Calculated properties

Formula & Space group & System & Theory & Remark & Result & lab value \\
\hline
Zn2MnBa2As2O2 & I4/mmm, No. 139 & spins alternating (101) planes & HSE06 & - & calculated band gap 0.0 eV & - \\
ErAlB2O6 & R-3 & - & SevenNet-0 (machine-learned potential) & - & lowest optical phonon at the zone centre (negative if imaginary) 135.1 cm⁻¹ & - \\
SrAu4Bi4 & I4/m & - & r2SCAN & - & volume 28 Å³/atom & - \\
TiHfAsSb & P63mc, No. 186 & - & HSE06 & - & bulk modulus 97 GPa & - \\
Pb2MgSSe2 & I4mm & - & r2SCAN & - & density 6.697 g/cm³; mean distance to the nearest neighbour 2.726 Å; lattice constant a 4.207 Å; lattice constant c 17.61 Å; mean distance from the Mg site to its 6 nearest neighbours 2.853 Å & - \\
MgCo2Si & Fm-3m & - & PBEsol+SOC & - & calculated band gap 0.0 eV & - \\
RhFe4Ti5 & P4/mmm, No. 123 & - & optB88-vdW & - & density of states within about 0.2 eV of the Fermi level 0.664 states/eV per atom; spin polarisation near the Fermi level 34.15 %; largest spin moment on one atom 0.451 μB & - \\
Pb2FeNbO6 & Fm-3m & +1.6% uniaxial strain along [110] & PBEsol & not the ground state & spin polarisation near the Fermi level 0.72 %; largest spin moment on one atom 3.882 μB; energy relative to the unstrained cell 1.489 meV/atom; uniaxial stress, positive in tension 2.646 GPa & unstrained PbFe0.5Nb0.5O3 (alloy, rhombohedral perovskite, R3): ordered moment = 2.55 μB (polycrystal, for Fe, 4.2 K, neutron diffraction) \\
Cr2GeN & P63/mmc & - & r²SCAN+SOC & - & net moment 1.3 μB/atom & - \\
InSiTe3 & - & sheet, +3% biaxial strain in its plane & HSEsol & doubtful & mean electron mass 0.13 m_e & - \\
XeF2 & I4/mmm, No. 139 & +0.75% uniaxial strain along [001] & LDA & - & mean electron mass 1.13 m_e & - \\
BeSnGe2P4 & I-4 & - & TM & doubtful: it relaxed to a cell whose proportions differ from the given one's by over 8% & energy of formation 0.1 eV/atom & - \\